First-principles data

* H transfer from adsorbed Si3H8 to the Ni/Si-terminated NiSi(010) surface (unit cell with b < a < c) to give SiH3SiHSiH3* and H*: harmonic transition-state theory on optB88-vdW//rev-vdW-DF2 (remark: the same calculation in rev-vdW-DF2 missed its lab check on barriers; further bonds break past the saddle) log10 of the fraction of gas-phase collisions with the surface that lead to reaction at 300 °C 0.0
* an extra In atom in hydrogenated amorphous silicon carbonitride (SiCN:H) with 39% H, mean over cells' lowest sites: r2SCAN+rVV10 on r2SCAN geometries (remark: not checked against measurements; the glass is a bond-switching model; charge or spin leaves the guest in some cells; inside a band) (3+/2+) defect level above the top of the valence band -0.64 eV, (2+/1+) defect level above the top of the valence band -0.54 eV
* Ga (single atom) / free-standing pristine 1L 1T-PtSe2, adsorbed state, 48-atom supercell of the sheet: HSE06+rVV10 on r2SCAN+rVV10 geometries (remark: the spin state depends on the k-mesh) absolute HOMO level on the vacuum scale, atom side -4.58 eV, absolute LUMO level on the vacuum scale, atom side -4.14 eV
* indium gallium zinc oxide (InGaZnO4) (P2/m, no. 10), complex of lithium on the zinc site and nitrogen on the oxygen site, Ga and Zn ordered in rows, charge +3, spin 1/2, on the O site with 2 Ga and 2 Zn at a mean 1.99 Å, about C1 symmetry, nucleus: In with 6 O at 2.08 to 2.24 Å, 3.05 Å from the atom with the most spin: HSE06 (remark: the isotropic part lacks core polarization) smallest-magnitude principal value of the ¹¹⁵In hyperfine tensor 33.5 MHz, intermediate-magnitude principal value of the ¹¹⁵In hyperfine tensor 34.1 MHz, largest-magnitude principal value of the ¹¹⁵In hyperfine tensor 45.5 MHz